First-principles data

compound  case  method  remark  IR band intensity per simulation cell (electric field along the surface normal) [km/mol]
α-cristobalite SiO2(101) slab bearing 4.9 single silanols (≡Si-OH) per square nanometer of surface  band of the bend of CH bonded to two C and Hf (the 5th highest in wavenumber of 6 such; 2 modes per cell) at the reacting site before the step O-Hf(C5H5)(NMe2)(OH)* + H2O → O-Hf(C5H5)(OH)2* + HNMe2 (earlier: HfCp(NMe2)3 binds at O-H and loses NMe2 as HNMe2, then H2O replaces the grafted group's NMe2 with OH, releasing HNMe2), 1.6 nm² supercell  PBEsol  not checked against measurements  1.0